DFT results

| compound | system | method | remark | result |
|---|---|---|---|---|
| isolated neutral He–Pt diatomic system | lowest state found, classical two-body scattering using the repulsive portion of V(R), COM collision energy | scalar-relativistic PBE0 | not checked against measurements | momentum-transfer cross section (at 100 eV) 1.66 Å²; momentum-transfer cross section (at 300 eV) 0.908 Å²; momentum-transfer cross section (at 1000 eV) 0.401 Å²; momentum-transfer cross section (at 3000 eV) 0.161 Å² |
| isolated neutral Se–Zr diatomic system | lowest state found, classical two-body scattering using the repulsive portion of V(R), COM collision energy | scalar-relativistic CCSD(T) | not checked against measurements; less sure, as one determinant describes the pair poorly | momentum-transfer cross section (at 100 eV) 4.69 Å²; momentum-transfer cross section (at 300 eV) 2.87 Å²; momentum-transfer cross section (at 1000 eV) 1.50 Å²; momentum-transfer cross section (at 3000 eV) 0.803 Å² |
| an isolated pair of neutral Br and Rb atoms | lowest electronic state found, classical scattering by the repulsive part of the potential, by centre-of-mass energy | scalar-relativistic CCSD(T) | not checked against measurements | momentum-transfer cross section (at 100 eV) 4.95 Å²; momentum-transfer cross section (at 300 eV) 2.91 Å²; momentum-transfer cross section (at 1000 eV) 1.50 Å² |
| isolated neutral Cr–In diatomic system | lowest state found, classical two-body scattering using the repulsive portion of V(R), COM collision energy | scalar-relativistic MP2 | not checked against measurements; less sure, as one determinant describes the pair poorly | momentum-transfer cross section (at 100 eV) 4.48 Å²; momentum-transfer cross section (at 300 eV) 2.67 Å²; momentum-transfer cross section (at 1000 eV) 1.42 Å²; momentum-transfer cross section (at 3000 eV) 0.751 Å² |
| an isolated pair of neutral Pd atoms | lowest electronic state found, classical scattering by the repulsive part of the potential, by centre-of-mass energy | scalar-relativistic r²SCAN | not checked against measurements | momentum-transfer cross section (at 100 eV) 4.90 Å²; momentum-transfer cross section (at 300 eV) 3.17 Å²; momentum-transfer cross section (at 1000 eV) 1.83 Å²; momentum-transfer cross section (at 3000 eV) 1.02 Å² |
| isolated neutral Mg–Au diatomic system | lowest state found, classical two-body scattering using the repulsive portion of V(R), COM collision energy | scalar-relativistic LDA | not checked against measurements | momentum-transfer cross section (at 100 eV) 3.90 Å²; momentum-transfer cross section (at 300 eV) 2.37 Å²; momentum-transfer cross section (at 1000 eV) 1.22 Å²; momentum-transfer cross section (at 3000 eV) 0.614 Å² |
| an isolated pair of neutral Be and Ne atoms | lowest electronic state found, classical scattering by the repulsive part of the potential, by centre-of-mass energy | scalar-relativistic ωB97M-V | not checked against measurements | momentum-transfer cross section (at 100 eV) 1.24 Å²; momentum-transfer cross section (at 300 eV) 0.607 Å²; momentum-transfer cross section (at 1000 eV) 0.199 Å²; momentum-transfer cross section (at 3000 eV) 0.0628 Å² |
| isolated neutral O–Nb diatomic system | lowest state found, classical two-body scattering using the repulsive portion of V(R), COM collision energy | scalar-relativistic r²SCAN | not checked against measurements | momentum-transfer cross section (at 100 eV) 2.50 Å²; momentum-transfer cross section (at 300 eV) 1.58 Å²; momentum-transfer cross section (at 1000 eV) 0.792 Å²; momentum-transfer cross section (at 3000 eV) 0.355 Å² |
| isolated neutral N–Ca diatomic system | lowest state found, classical two-body scattering using the repulsive portion of V(R), COM collision energy | scalar-relativistic ωB97M-V | not checked against measurements | momentum-transfer cross section (at 100 eV) 2.01 Å² |
| isolated neutral Ti–Cd diatomic system | lowest state found, classical two-body scattering using the repulsive portion of V(R), COM collision energy | scalar-relativistic PBE0 | not checked against measurements | momentum-transfer cross section (at 100 eV) 4.29 Å²; momentum-transfer cross section (at 300 eV) 2.58 Å²; momentum-transfer cross section (at 1000 eV) 1.39 Å²; momentum-transfer cross section (at 3000 eV) 0.718 Å² |
| an isolated pair of neutral K and Tc atoms | lowest electronic state found, classical scattering by the repulsive part of the potential, by centre-of-mass energy | scalar-relativistic LDA | not checked against measurements | momentum-transfer cross section (at 100 eV) 3.89 Å²; momentum-transfer cross section (at 300 eV) 2.40 Å²; momentum-transfer cross section (at 1000 eV) 1.28 Å²; momentum-transfer cross section (at 3000 eV) 0.628 Å² |
| isolated neutral Be–Sn diatomic system | lowest state found, classical two-body scattering using the repulsive portion of V(R), COM collision energy | scalar-relativistic PBE0 | not checked against measurements | momentum-transfer cross section (at 100 eV) 2.49 Å²; momentum-transfer cross section (at 300 eV) 1.35 Å²; momentum-transfer cross section (at 1000 eV) 0.591 Å²; momentum-transfer cross section (at 3000 eV) 0.244 Å² |
| an isolated pair of neutral Se and Cd atoms | lowest electronic state found, classical scattering by the repulsive part of the potential, by centre-of-mass energy | scalar-relativistic ωB97M-V | not checked against measurements | momentum-transfer cross section (at 100 eV) 4.58 Å²; momentum-transfer cross section (at 300 eV) 2.97 Å²; momentum-transfer cross section (at 1000 eV) 1.67 Å²; momentum-transfer cross section (at 3000 eV) 0.870 Å² |
| isolated neutral F–Br diatomic system | lowest state found, classical two-body scattering using the repulsive portion of V(R), COM collision energy | scalar-relativistic LDA | not checked against measurements | momentum-transfer cross section (at 100 eV) 2.58 Å²; momentum-transfer cross section (at 300 eV) 1.60 Å²; momentum-transfer cross section (at 1000 eV) 0.770 Å²; momentum-transfer cross section (at 3000 eV) 0.346 Å² |
| isolated neutral Mn–I diatomic system | lowest state found, classical two-body scattering using the repulsive portion of V(R), COM collision energy | scalar-relativistic r²SCAN | not checked against measurements | momentum-transfer cross section (at 100 eV) 4.60 Å²; momentum-transfer cross section (at 300 eV) 2.85 Å²; momentum-transfer cross section (at 1000 eV) 1.50 Å²; momentum-transfer cross section (at 3000 eV) 0.787 Å² |
| isolated neutral Mg–Ca diatomic system | lowest state found, classical two-body scattering using the repulsive portion of V(R), COM collision energy | scalar-relativistic CCSD(T) | not checked against measurements; less sure, as one determinant describes the pair poorly | momentum-transfer cross section (at 100 eV) 3.27 Å²; momentum-transfer cross section (at 300 eV) 1.63 Å²; momentum-transfer cross section (at 1000 eV) 0.723 Å²; momentum-transfer cross section (at 3000 eV) 0.305 Å² |
| isolated neutral Cs–Lu diatomic system | lowest state found, classical two-body scattering using the repulsive portion of V(R), COM collision energy | scalar-relativistic LDA | not checked against measurements | momentum-transfer cross section (at 100 eV) 5.87 Å²; momentum-transfer cross section (at 300 eV) 3.69 Å²; momentum-transfer cross section (at 1000 eV) 2.08 Å²; momentum-transfer cross section (at 3000 eV) 1.17 Å² |
| isolated neutral Co–Te diatomic system | lowest state found, classical two-body scattering using the repulsive portion of V(R), COM collision energy | scalar-relativistic LDA | not checked against measurements | momentum-transfer cross section (at 100 eV) 4.29 Å²; momentum-transfer cross section (at 300 eV) 2.76 Å²; momentum-transfer cross section (at 1000 eV) 1.50 Å²; momentum-transfer cross section (at 3000 eV) 0.798 Å² |
| isolated neutral He–Cl diatomic system | lowest state found, classical two-body scattering using the repulsive portion of V(R), COM collision energy | scalar-relativistic r²SCAN | not checked against measurements | momentum-transfer cross section (at 100 eV) 1.12 Å²; momentum-transfer cross section (at 300 eV) 0.536 Å²; momentum-transfer cross section (at 1000 eV) 0.178 Å²; momentum-transfer cross section (at 3000 eV) 0.0514 Å² |
| an isolated pair of neutral O and Pd atoms | lowest electronic state found, classical scattering by the repulsive part of the potential, by centre-of-mass energy | scalar-relativistic MP2 | not checked against measurements | momentum-transfer cross section (at 100 eV) 2.62 Å²; momentum-transfer cross section (at 300 eV) 1.59 Å²; momentum-transfer cross section (at 1000 eV) 0.827 Å² |
| isolated neutral Ti–Cu diatomic system | lowest state found, classical two-body scattering using the repulsive portion of V(R), COM collision energy | scalar-relativistic r²SCAN | not checked against measurements | momentum-transfer cross section (at 100 eV) 3.18 Å²; momentum-transfer cross section (at 300 eV) 1.93 Å²; momentum-transfer cross section (at 1000 eV) 1.03 Å²; momentum-transfer cross section (at 3000 eV) 0.531 Å² |
| isolated neutral Sc–Fe diatomic system | lowest state found, classical two-body scattering using the repulsive portion of V(R), COM collision energy | scalar-relativistic CCSD(T) | not checked against measurements; a point of its curve is missing; less sure, as one determinant describes the pair poorly | momentum-transfer cross section (at 100 eV) 2.84 Å²; momentum-transfer cross section (at 300 eV) 1.78 Å²; momentum-transfer cross section (at 1000 eV) 0.986 Å²; momentum-transfer cross section (at 3000 eV) 0.486 Å² |
| isolated neutral Cl–Tc diatomic system | lowest state found, classical two-body scattering using the repulsive portion of V(R), COM collision energy | scalar-relativistic CCSD(T) | not checked against measurements | momentum-transfer cross section (at 100 eV) 3.83 Å²; momentum-transfer cross section (at 300 eV) 2.38 Å²; momentum-transfer cross section (at 1000 eV) 1.23 Å²; momentum-transfer cross section (at 3000 eV) 0.595 Å² |
| isolated neutral Xe–W diatomic system | lowest state found, classical two-body scattering using the repulsive portion of V(R), COM collision energy | scalar-relativistic r²SCAN | not checked against measurements | momentum-transfer cross section (at 100 eV) 5.99 Å²; momentum-transfer cross section (at 300 eV) 3.82 Å²; momentum-transfer cross section (at 1000 eV) 2.16 Å²; momentum-transfer cross section (at 3000 eV) 1.21 Å² |